monoclinic zirconia (space group P2_1/c), Zr-site vacancy, charge -3, spin 1/2, about C1 symmetry, nucleus: Zr with 7 O at 1.96 to 2.32 Å, 4.68 Å from the atom with the most spin by PBEsol on HSE06 geometries (remark: this charge is never the stable one; the isotropic part is numerically unsure by about 3 MHz; the isotropic part lacks core polarization) → isotropic ⁹¹Zr hyperfine coupling a -2.50 MHz